Calculated properties

Q: What does ωB97X-D3(BJ) give for gaseous CoH(chd)⁺ (doublet, rearranged, cation of: (1,3-cyclohexadiene)hydridocobalt)?
A: The shortest Co–H distance is 2.035 Å and the shortest Co–C distance is 2.015 Å.

Q: What does RPBE on rescaled rev-vdW-DF2 geometries give for Ir(111) with one top-layer Ir atom replaced by Mg (remark: the same calculation in rev-vdW-DF2 missed its lab check on pure metals)?
A: The substitution energy of Mg for Ir relative to bulk Mg and bulk Ir is -1.30 eV and the E_seg (vs. equivalent site 4.4 Å deep, negative when this site is preferred) is -0.82 eV.

Task: estimate the PBEsol result for Ca-V co-doped wurtzite AlN with 8.33% Ca and 4.17% V on the cation sites (0 GPa, Al42Ca4V2N48 quasirandom supercell, single configuration, one polar domain) (remark: not checked against measurements).
Answer: stiffness matrix element C11 322 GPa, stiffness matrix element C12 132 GPa, stiffness matrix element C13 115 GPa, stiffness matrix element C33 282 GPa and stiffness matrix element C44 95 GPa

Q: What does rev-vdW-DF2 give for the reaction CH3CHCHC* → CH2CHCHC* + H* on Rh(211)?
A: The C-H bond length in the transition state (breaking bond) is 1.34 Å, the rigid-slab imaginary frequency at the first-order saddle point, given as a positive number is 241 cm⁻¹, the net atomic Bader charges summed over the adsorbate in the transition state is -0.35 e and the zero-point energy correction to the forward activation energy is -0.12 eV.

Task: estimate the ωB97M-V/SMD//B3LYP-D4 result for the aqueous cleavage of the Si-O bond of Si(OCH3)2(CH2OC(O)(CH2CH2CH3))-OCH3 by OH⁻ (associative pathway, 3 additional explicit waters, etchant concentration 1 mol/L) (remark: this method missed its lab check; the change with temperature is unreliable).
Answer: Gibbs free energy of activation ΔG‡ at 80 °C for the greatest climb from the reactants or any previously reached minimum 71.3 kJ/mol and log10 of the per-bond transition state theory rate in s⁻¹ at 80 °C in 1 M etchant 2.3

Task: estimate the r2SCAN-D4//ωB97X-D3(BJ) result for the gas-phase dissociative electron attachment e⁻ + HfCl2(NEtMe) → HfCl2⁻ + NEtMe (remark: not checked against measurements).
Answer: thermochemical threshold Eth(0 K) 2.89 eV

Task: estimate the r2SCAN+rVV10//rev-vdW-DF2 result for the sublimation 1/2 Zr2(NMe2)8(s) → ZrC8H24N4(g) (molecular solid in C2/c, primitive cell of 2 formula units, assumed to pack like the corresponding hafnium compound) (remark: the same calculation in rev-vdW-DF2 missed its lab check on differences between like compounds).
Answer: magnitude of the static lattice energy (vibrations neglected) 121.4 kJ/mol and sublimation enthalpy ΔH_sub at 298 K 115.2 kJ/mol

Q: What does r2SCAN+rVV10 give for the reaction [C6H17N2Si]* + Ru(dmbd)(CO)3 → [C6H17N2Si]Ru(dmbd)(CO)2* + CO (Ru(dmbd)(CO)3 = tricarbonyl(2,3-dimethylbutadiene)ruthenium) at a full inhibitor layer of bis(dimethylamino)dimethylsilane (bound by SiMe2(NMe2)2 → SiC6H17N2* + ½ H2; 1.9 per nm²) on pristine Ru(0001) (cell footprint 1.57 nm²) (remark: an unconfirmed saddle)?
A: The transition-state Ru–N distance (reacting atoms) is 2.85 Å and the transition-state Ru–C distance (reacting atoms) is 2.53 Å.

Task: estimate the transition-state theory on rev-vdW-DF2//r2SCAN+rVV10 result for the reaction Mo(NtBu)2(NMe2)2 → Mo(NtBu)(NMe2)2* + NtBu* (Mo(NtBu)2(NMe2)2 = bis(tert-butylimido)bis(dimethylamido)molybdenum) at a full inhibitor layer of (dimethylamino)trimethylsilane (bound by SiMe3(NMe2) → SiC5H14N* + ½ H2; 2.0 per nm²), less one molecule per cell, on bare Mo(110) (1.54 nm² cell, gas at 10 Pa) (remark: not checked against measurements; the inhibitors move aside, over an unknown barrier; the product can fall back, so it assumes a further step that takes 1 s; with estimated vibrations).
Answer: log10 of the net turnover frequency in s⁻¹ at 150 °C, neglecting competing reactions 0.9, log10 of the net turnover frequency in s⁻¹ at 250 °C, neglecting competing reactions 0.7 and log10 of the net turnover frequency in s⁻¹ at 350 °C, neglecting competing reactions 0.6

Task: estimate the rev-vdW-DF2 result for the band of the B-Cl stretch of Cl bonded to B (mixed with the Si-B stretch of B bonded to two Cl and Si; one mode per cell) at the reacting site after the step BCl3(g) → BCl2* + Cl* (at the two atoms of one dimer (bare Si and bare Si)) on otherwise hydrogen-saturated 2×1 silicon (001) surface (cell covering 2.4 square nanometres) (remark: the product may have lower forms).
Answer: harmonic normal-mode frequency 836 cm⁻¹

Q: What does HSE06 on r2SCAN geometries give for an O atom (bonded to 2 In and 2 Ga; to 1 In and 2 Ga without the defect; 3.28 Å from the defect) at an O vacancy holding one H (charge -1; as H on metal; the missing O was bonded to 3 Ga; nearest metals Ga at 1.8 Å, Ga at 2.0 Å, Ga at 2.3 Å, In at 2.8 Å and Ga at 2.9 Å) in amorphous multicomponent oxide with In, Ga and Zn cations in a mole ratio of 1:4:1 (remark: such values missed their lab check; a learned potential made the glass; metals trap two of the electrons, and in HSE06 such forms are almost never as stable as charge +1; includes a lasting rearrangement of the glass)?
A: The ¹⁷O NMR quadrupolar coupling parameter C_Q is 4.37 MHz.

Q: What does RPBE//r2SCAN+rVV10 give for the reaction Ni* + THF(g) → Ni(THF)* at a top Ni atom (originally bonded to 5 Cl) on NiCl2(10-14) (simulation cell with a 1.44 nm² cross-section parallel to the surface) (remark: not checked against measurements)?
A: The ΔE_rxn for the ligand-uptake step is -0.14 eV.

Q: What does ωB97M-V//ωB97X-D3(BJ) give for the gas-phase dissociation Ta(GeH3)Cl4⁺ (rearranged) → TaCl4 + GeH3⁺ (remark: not checked against measurements)?
A: The 0 K dissociation energy is 1.61 eV.

Q: What does detailed balance with unit sticking on r2SCAN+rVV10//rev-vdW-DF2 give for adsorbed SiH3I on Ni/Si-terminated NiSi(111) (remark: the same calculation in rev-vdW-DF2 missed its lab check on binding energies)?
A: The log10 of the desorption rate constant in s⁻¹ at 200 °C is 9.8, the log10 of the desorption rate constant in s⁻¹ at 300 °C is 10.7 and the log10 of the desorption rate constant in s⁻¹ at 400 °C is 11.3.

Q: What does rev-vdW-DF2 on r2SCAN+rVV10 geometries give for the reaction Ge-S + HF → Ge-F + H-S of one molecule with one Ge-S bond in amorphous phase of GeS2 (attack at the Ge of one GeS4 unit, 2.27 Å bond taken as typical, leaving S shared by 2 Ge with a bridging angle of 82°) (remark: not checked against measurements; a learned potential made the glass)?
A: The encounter complex energy relative to the infinitely separated molecule and glass is -0.22 eV.

Q: What does transition-state theory on r2SCAN+rVV10 give for the reaction MoF6 → MoF5* + F* at a full inhibitor layer of aniline (bound by aniline → C6H6N* + ½ H2; 2.0 per nm²), less one molecule per cell, on bare W(110) (1.48 nm² cell, gas at 10 Pa) (remark: not checked against measurements; from a constrained structure, not a true saddle; other bonds change too; with estimated vibrations)?
A: The log10 of the net turnover frequency in s⁻¹ at 250 °C, neglecting competing reactions is 4.2, the log10 of the net turnover frequency in s⁻¹ at 400 °C, neglecting competing reactions is 4.1 and the log10 of the net turnover frequency in s⁻¹ at 550 °C, neglecting competing reactions is 4.1.

Task: estimate the r2SCAN-D4//ωB97X-D3(BJ) result for the gas-phase electron-impact dissociative ionization SnF2Br2 + e⁻ → Br⁺ + SnF2Br + 2e⁻ (remark: not checked against measurements).
Answer: thermochemical threshold Eth(0 K) 14.79 eV

Task: estimate the rev-vdW-DF2 on r2SCAN+rVV10 geometries result for one Ar atom in non-crystalline SiO2 with 1 mol of OH per 6 mol of Si (simulation cell Si36O75H6) (most stable site in a single supercell, center 3.29 Å from the nearest unperturbed host atom, shortest guest–host distance d(Ar–O) = 3.30 Å) (remark: not checked against measurements; the glass is a bond-switching model).
Answer: insertion energy (from the gas phase, negative when bound) -0.24 eV

Task: estimate the PBE0-D3(BJ)/SMD//B3LYP-D4 result for the aqueous cleavage of the Ti-N bond of Ti(OH)3-NHTi(OH)3 (a cluster model of the oxidised surface of a nitride of Ti) by oxalic acid (3 extra explicit H2O, [etchant] = 1 M, incoming ligand coordinates to the metal first) (remark: this method missed its lab check; includes the metal's uptake of water; the metal may hold too few waters; forms with a further bridge, which can be much lower, were left out).
Answer: relative Gibbs energy of the pre-reactive complex (25 °C, separated reactants as zero) -14.9 kJ/mol, ΔG at 25 °C from the separated reactants to the first transition state (Ti–O bond formation with hydrogen transfer) -3.4 kJ/mol, ΔG(INT1) at 25 °C relative to separated reactants (scissile bond intact, incoming non-water ligand coordinated to the metal) -32.1 kJ/mol, ΔG of TS2 vs. separated reactants (Ti–O formation, 25 °C) -19.6 kJ/mol, ΔG of the second intermediate vs. separated reactants (bond intact, new ligand other than H2O on the metal, 25 °C) -88.0 kJ/mol and relative free energy of the product complex (PC) at 25 °C, with the sum of the isolated reactants set to zero -128.2 kJ/mol

Task: estimate the r2SCAN result for an O atom (bonded to 2 In and 2 Zn; 3.81 Å from the defect) at interstitial H (charge -1; as a hydroxyl; nearest metals In at 2.5 Å, Ga at 2.6 Å, Ga at 2.7 Å, In at 2.8 Å and Ga at 2.9 Å) in amorphous InGaZnO4 (remark: such values missed their lab check; a learned potential made the glass; metals trap two of the electrons, and in HSE06 such forms are almost never as stable as charge +1).
Answer: ¹⁷O NMR quadrupolar coupling parameter C_Q -3.30 MHz and asymmetry parameter of the nuclear quadrupole interaction 0.41

Task: estimate the LAK on r2SCAN geometries result for an In atom (bonded to 5 O; 2.07 Å from the defect) at an O vacancy (charge +2; the missing O was bonded to 1 In and 2 Ga; nearest metals Ga at 1.7 Å, Ga at 1.8 Å, In at 2.1 Å, Ga at 3.0 Å and Ga at 3.2 Å) in a-In-Ga-O (cation ratio In:Ga = 1:1) (remark: such values missed their lab check, which had only other elements; a learned potential made the glass).
Answer: QCC C_Q for In-115 -295 MHz

Q: What does r2SCAN with HSE06 band edges give for Zr on Sn's site in rutile SnO2 [P42/mnm] (with the pure elements as reservoirs) (remark: not checked against measurements)?
A: The defect formation energy E^f for a mid-gap Fermi level is -5.20 eV and the favoured charge state with the Fermi energy at the middle of the band gap is 0.00 e.

Task: estimate the LC-ωPBE-D3(BJ)/SMD//B3LYP-D4 result for the aqueous reaction H2O + GeH(SiH3)3 → GeH(OH)(SiH3)2 + SiH4 (undissociated molecules at 1 mol/L in pure water, no explicit solvent) (remark: checked against only a few measurements).
Answer: ΔG of reaction (25 °C) 16.8 kJ/mol

Task: estimate the LDA result for anatase-phase TiO2 in which silicon replaces 1 of the titanium atoms in 8 formula units ((001) film at -2% biaxial strain, space group P2, the ideal anatase cell's axes a ≤ b) (remark: the same calculation in PBEsol on the r2SCAN+rVV10 structure missed its lab check).
Answer: optical dielectric constant along the a axis 6.32, ε∞ along b 6.32 and optical permittivity ε∞ along c 5.94

Q: What does RPBE give for Cl in place of Al at the Σ = 7 (321) symmetric tilt grain boundary (tilt axis [-111]) in CsCl-type NiAl (one solute per 0.92 nm² of boundary area) (remark: not checked against measurements; the solute relaxes over 1 Å off that site)?
A: The solute binding energy at the most stable site relative to a substitutional site in bulk NiAl, negative if bound is -1.42 eV.

Task: estimate the ωB97M-V//ωB97X-D3(BJ) result for the gas-phase electron-impact dissociative ionization InFBr + e⁻ → Br⁺ + InF + 2e⁻ (remark: not checked against measurements).
Answer: thermochemical threshold Eth(0 K) 12.91 eV

Task: estimate the ωB97M-V//ωB97X-D3(BJ) result for gaseous Sb(NH2)3 (name: triamidoantimony).
Answer: ΔE for cation relaxation from the neutral equilibrium structure -0.60 eV

When PdO (P42/mmc) is measured, the formation enthalpy is -0.58325 eV/atom (298 K).
Q: What does RPBE//rev-vdW-DF2 give for palladinite (palladium(II) oxide) (remark: not checked against measurements; counts from a falsely ferromagnetic state of an element)?
A: The formation energy per atom is -0.3 eV/atom.

Q: What does HSE06 on r2SCAN geometries give for an O atom (neighbours Zn at 1.90 Å (which has 4 O), Zn at 1.96 Å (4 O), In at 2.10 Å (5 O), Zn at 2.13 Å (4 O); 2.4 Å from the defect) at interstitial H (charge 0; as H on metal; nearest metals Zn at 1.7 Å, In at 2.2 Å, Zn at 2.4 Å, Zn at 2.6 Å and Zn at 3.2 Å) in amorphous In-Ga-Zn oxide (In:Ga:Zn = 1:1:2) (remark: a learned potential made the glass; the structure isn't a minimum in HSE06; this form is never the stable one in HSE06)?
A: The Ns↑ − Ns↓ in the atom's PAW sphere is 0.006 electrons and the p component of the local spin magnetization in the PAW sphere is 0.104 electrons.

Task: estimate the DLPNO-CCSD(T)/CBS//B3LYP-D4 plus ωB97M-V/SMD solvation result for NH2OH(aq) + Zn(OH)(OZn(OH)(H2O)2)(H2O)2(aq) → Zn(OH)(ONH2)(H2O)2(aq) + Zn(OH)2(H2O)2(aq) (un-ionized molecules at 1 M in pure water, without explicit solvation) (remark: checked against only a few measurements).
Answer: ΔG of reaction (25 °C) 43.3 kJ/mol

Task: estimate the rev-vdW-DF2 result for Ru_5/SiO2(101) (α-cristobalite, 4.9 NH2 nm⁻²) (adsorption only, no surface reaction) (remark: the same calculation in r2SCAN+rVV10 missed its lab check; may include a change of the surface itself; the surface is metastable, as it has a lower form).
Answer: energy of the heaped or upright form less the flat-lying form -2.03 eV

Task: estimate the r2SCAN on r2SCAN+rVV10 geometries result for the reaction Si-N + HF → Si-F + H-N of one molecule with one Si-N bond in amorphous SiN:H containing 20 at.% hydrogen (modeled as Si44N62H26) (for one representative 1.8 Å Si–N bond, attacked Si coordinated by 4 N, leaving N by 3 Si, at 113° and 140° to the breaking bond) (remark: the same calculation in r2SCAN+rVV10 missed its lab check on reaction energies; the glass is a bond-switching model; the attacked bond doesn't fully break).
Answer: ΔE_rxn (vs. free molecule + empty glass, negative = favourable) 0.62 eV